Within r2SCAN, a near-interface C vacancy at nitrided SiO2 on the polar faces of 4H-SiC (1.3 Å into the 4H-SiC from interface 1, the Si face, (0001), of 4H-SiC against nitrided SiO2, at a site bonded to 4 Si, Fermi level at the VBM of 4H-SiC, against graphite) (remark: one site in one model; the defect moves or rebonds away from this site; not checked against measurements) is found to have an E_f (q = +2) of 1.44 eV and an E_f (q = +1) of 2.61 eV.
Within r²SCAN+rVV10, Sb_6 on TiN(111):O, with O in all sites of the next N layer (lowest heaped or upright form) (remark: an idealized termination) is found to have a minimum Sb–Sb distance within the cluster of 2.80 Å, a closest contact with a surface O atom of 2.12 Å, a net atomic charge summed over the cluster, Bader method of 1.50 e, a Hirshfeld net spin population N↑ − N↓ of the cluster of 0.0 μ_B and a binding energy of the cluster to the surface, relative to the free cluster in the same frozen geometry (positive if bound) of 2.37 eV.
Within r²SCAN+rVV10 on rescaled rev-vdW-DF2 geometries, subsurface interstitial O under the Al-terminated Al3Ta(110) surface (1.4 O atoms/nm², most stable site 2.15 to 5 Å deep) (remark: the same calculation in rev-vdW-DF2 missed its lab check on pure metals) is found to have an absorption energy (O referenced to gas-phase H2O − H2, negative = exothermic) of 0.67 eV and an energy relative to adsorbed O of 2.33 eV.
a free-standing (001) film of 6 cation layers cut from anatase (I41/amd) TiO2 (2×2 cell, with 6 HF taken up on each face per 57 Å² cell) was studied in one-shot HSE06 on r²SCAN+rVV10 orbitals and geometries (remark: not checked against measurements; some molecules are loosely bound and turn easily; sensitive to the arrangement of H), where its IE shift vs. bare film (from bulk Ev, avg. of both faces) equals 1.02 eV.
Within RPBE on rescaled r²SCAN geometries, a free-standing (111) nanofilm (thickness 1.78 nm) of cubic osmium monosilicide (OsSi) (space group Pm-3m) (21 atomic layers, both faces Si-terminated, 300 K, current along [1-21]) (remark: not checked against measurements) is found to have a ballistic conductance per unit width G/W of 11.0 G₀/nm, a Sharvin conductance per unit area of 0.475 ×10¹⁵ S/m², a (G_bal/A)/(G_bal/A)_bulk of 0.974 and a (σ/τ)/(σ/τ)_bulk at equal constant τ of 0.653.
the reaction ZrCp2Cl2* + SiI3* → ZrCp2Cl* + SiClI3* on Si-terminated ZrSi2(021) (axes c < a < b) was studied in harmonic transition-state theory on optB88-vdW//rev-vdW-DF2 (remark: the same calculation in rev-vdW-DF2 missed its lab check on barriers; close to its periodic image, so may depend on the cell's size; only an estimate, as no saddle converged), where its log10 of the forward reaction rate per site in s⁻¹ at unit coverages and 200 °C equals 0.4, its log10 of the forward reaction rate per site in s⁻¹ at unit coverages and 300 °C equals 2.8, its log10 of the forward reaction rate per site in s⁻¹ at unit coverages and 400 °C equals 4.5 and its log10 kb (s⁻¹ per site, unit coverages) at 300 °C equals 13.1.
Interstitial Co in zinc-blende GaAs (space group F-43m) (charge +1, spin 1, about Td symmetry, nucleus: As with 4 Ga at 2.41 to 2.46 Å, 4.98 Å from the atom with the most spin, mean of 4 alike) was studied in HSE06, where its arsenic-75 quadrupolar coupling constant CQ equals 31.7 MHz, its asymmetry parameter η equals 0.00 and its local spin population from Voronoi analysis equals -0.001 electrons.
dangling bond on a C atom bonded to three C, near the interface of SiO2 on diamond(111) (0.7 Å into the diamond from interface 1, total charge 0, reaction: C• + H2O → C-OH + H) was studied in RPBE + transition-state theory with a kT/h prefactor (remark: one path at one site in one model; an end point may not be fully relaxed; not checked against measurements), where its log₁₀ of the forward reaction rate (s⁻¹) including zero-point energy at 125 °C equals -26.8, its log₁₀ of the forward reaction rate (s⁻¹) including zero-point energy at 400 °C equals -10.4, its common logarithm of the zero-point-corrected back-reaction rate in s⁻¹ at 125 °C equals 5.5 and its common logarithm of the zero-point-corrected back-reaction rate in s⁻¹ at 400 °C equals 8.7.
The reaction N-AlEt2* + NH3 + NH3 → N-AlEt(NH2)* + C2H6 + NH3 (co-reactant's ligand exchange; following N-H* + AlEt3 → N-AlEt2* + C2H6; the grafted Al is bonded to one N and two NH2 of the surface) on β-Si3N4(0001) surface with 6.0 NH2/nm² and 6.0 NH/nm² (1.50 nm² cell) was studied in HSE06-D3(BJ)//r²SCAN+rVV10, where its theoretical energy gap of the unreacted thin slab including surface states equals 4.40 eV, its E_HOMO − E_vac of the slab before the reaction step equals -5.27 eV, its pre-reaction slab LUMO (vs. vacuum) equals -0.87 eV, its theoretical energy gap of the thin slab including surface states at the reaction's saddle point equals 4.04 eV, its theoretical thin-slab band gap with surface states for the product surface after any gaseous product has desorbed equals 4.19 eV and its E_HOMO − E_vac of the slab after the reaction step with any gaseous product removed equals -5.07 eV.
The reaction Sn-O + HCl → Sn-Cl + H-O of one molecule with one Sn-O bond in SnO2 glass (at one 1.97 Å bond picked for a low product, with the attacked Sn bonded to 5 O, and the leaving O to 2 Sn at an angle of 142° to the bond) was studied in PBE0-D3(BJ) on r²SCAN+rVV10 geometries (remark: a learned potential made the glass), where its theoretical Γ-point band gap of the cell before the molecule is introduced equals 3.08 eV.
Within rev-vdW-DF2, an adlayer of atomic Cl on Al/Cu-terminated θ-CuAl2(101) (1.41 nm² cell) (remark: the surface itself rearranges; at best metastable in rev-vdW-DF2; may be far too high, as forms that rebuild the surface were set aside) is found to have a Φ(θ = 11.4 nm⁻²) of 5.39 eV and a layer-averaged Bader charge of the adsorbates at a surface density of 11.4 nm⁻² of -0.76 e.
One Kr atom in LaAlO3 glass (at one cell's bottleneck, in a ring of 5 Al and 5 O atoms, centred 1.62 Å from the nearest atom of the undisturbed glass, closest contact Kr to O 2.56 Å) was studied in r²SCAN+rVV10 (remark: not checked against measurements; a learned potential made the glass; bonds of the glass change; a lower path may be missing), where its activation energy for permeation, from the gas phase to the top of the easiest path through the glass equals 4.43 eV and its ΔE_ZPE for the barrier to permeation equals 0.03 eV.
Within r²SCAN+rVV10, a free-standing (101) slab of tetragonal (P42/nmc) Hf0.5Zr0.5O2 with 3 cation layers (indexed on a 3.6 × 3.6 × 5.2 Å cell, Hf and Zr in alternate planes, with 4 × (O replaced by 2 F) on each face per 45 Å² cell) (remark: not checked against measurements; it may have no barrier to the lower form; only metastable) is found to have a mean bond length of F bound to 1 cation (at the face with the lower vacuum level) of 1.88 Å, a mean Bader charge of F bound to 1 cation (at the face with the lower vacuum level) of -0.64 e, an average bond length of 3-fold coordinated F at the surface with the lower vacuum level of 2.19 Å, an average QTAIM atomic charge of F coordinated to 3 cations at the surface with the lower vacuum level of -0.76 e, an average bond length of 3-fold coordinated O at the surface with the lower vacuum level of 2.14 Å and an average QTAIM atomic charge of O coordinated to 3 cations at the surface with the lower vacuum level of -1.32 e.
Pr-doped tetragonal (P42/nmc) ZrO2 with Pr on 12.5% of cation sites and compensating vacancies on 3.12% of O sites (stress-free, one quasi-random Zr28Pr4O62 cell) was studied in r²SCAN+rVV10, where its density (ρ) equals 6.186 g/cm3 and its effective polar phonon wavenumber equals 239 1/cm.
Ni(CH3N(CH3)CH2CHN(CH3)CH3) adsorbate on NiAl(100) with Al termination was studied in r²SCAN+rVV10//rev-vdW-DF2 (remark: the same calculation in rev-vdW-DF2 missed its lab check), where its formation energy relative to Ni(s), CH4(g), NH3(g) and H2(g) equals 4.34 eV.
An O atom (of a hydroxyl; neighbours Ga at 2.06 Å (which has 5 O), In at 2.24 Å (4 O), In at 2.30 Å (5 O); H at 0.977 Å; 0.98 Å from the defect) at interstitial H (charge -1; as a hydroxyl; nearest metals Ga at 2.6 Å, In at 2.7 Å, In at 2.9 Å, In at 2.9 Å and Ga at 2.9 Å) in amorphous In-Ga oxide (In:Ga = 1:1) was studied in HSE06 on r²SCAN geometries (remark: such values missed their lab check; a learned potential made the glass; metals trap two of the electrons, and in HSE06 such forms are almost never as stable as charge +1), where its nuclear quadrupole coupling constant C_Q of ¹⁷O equals -6.22 MHz and its electric field gradient asymmetry parameter equals 0.17.
Within r2SCAN, a-In-Zn-O (In:Zn = 1:5) containing an O_i defect (remark: a learned potential made the glass; not checked against measurements; it may sooner change its charge at most sites; a lower hop is often missed) is found to have a standard deviation over sites of the lowest single-hop barrier (charge -2, the spare oxide ion moves on) of 0.38 eV and a standard deviation over sites of the lowest single-hop barrier (charge 0, the O-O bond passes to another pair of O) of 0.19 eV.
SiCl3CH3* → SiCl2CH3* + Cl* on the Si/Ti-terminated C54-TiSi2(131) surface (lattice parameters a < b < c) was studied in harmonic transition-state theory on r²SCAN+rVV10//rev-vdW-DF2 (remark: the same calculation in rev-vdW-DF2 missed its lab check on barriers), where its lg(k_fwd/s⁻¹) at 200 °C equals 8.7, its lg(k_fwd/s⁻¹) at 300 °C equals 9.3, its lg(k_fwd/s⁻¹) at 400 °C equals 9.8, its log10 kb (s⁻¹ per site, unit coverages) at 300 °C equals -8.7 and its log10 of the reactive uptake coefficient per gas-surface collision at T = 300 °C equals 0.0.
Within harmonic transition-state theory on RPBE//rev-vdW-DF2, the reaction Al(EtCp)(CH3)* → Al(EtCp)* + CH3* on Al/Ru-terminated RuAl(110) (remark: an adsorbate's ring lies on the surface, and has nearly left its metal) is found to have a lg(k_fwd/s⁻¹) at 200 °C of 4.1, a lg(k_fwd/s⁻¹) at 300 °C of 5.5 and a lg(k_fwd/s⁻¹) at 400 °C of 6.4.
Within r²SCAN-D4//ωB97X-D3(BJ), the gas-phase dissociation AsMe2(NiPr2) → AsMe2 + NiPr2 (remark: not checked against measurements) is found to have a D_0 of 2.06 eV.
Within PBEsol (partly with r²SCAN force constants) + T-matrix and Boltzmann transport, the point defect Cr_i in 3C-carborundum (charge +1, 5 unpaired electrons, no free-carrier scattering) (remark: the same calculation in r2SCAN missed its lab check on dopants that give free carriers; the defect's scattering is probably a little low; leaves out scattering by the defect's spin or reorientation; may not be converged in the phonon mesh) is found to have a 300 K lattice thermal conductivity at a defect density of 1E17 cm-3 of 481 W/(m K), a κL at room temperature with 1 × 10¹⁸ defects/cm³ of 469 W/(m K), a lattice thermal conductivity at room temperature for a defect concentration of 1 × 10¹⁹ cm⁻³ of 387 W/(m K) and a lattice thermal conductivity at room temperature for a defect concentration of 1 × 10²⁰ cm⁻³ of 207 W/(m K).
An O atom (bonded to 2 Ga and 1 Zn at 1.83 to 1.97 Å) in amorphous indium gallium zinc oxide with an atomic ratio of In:Ga:Zn = 1:4:1 (defect-free, quenched sample 5) was studied in r²SCAN with semicore states (remark: such values missed their lab check; a learned potential made the glass), where its nuclear quadrupole coupling constant C_Q of ¹⁷O equals 4.82 MHz.
Within RPBE on r²SCAN geometries, Pd migration by the vacancy mechanism in OsAl (space group Pm-3m) (on Al's site, paired with a vacancy of Al) (remark: the same calculation in r2SCAN missed its lab check; a lower, disordered structure isn't counted; an upper bound) is found to have an Ea for diffusion at constant cv of 3.29 eV.
gaseous MnCp(C2H4)(CO)2 (name: dicarbonyl(cyclopentadienyl)(ethylene)manganese) was studied in B2GP-PLYP-D3(BJ)//ωB97X-D3(BJ) (remark: not checked against measurements; spin-contaminated; an electronic state is unsure), where its VDE (anion optimizes to a loose complex of fragments) equals 1.71 eV.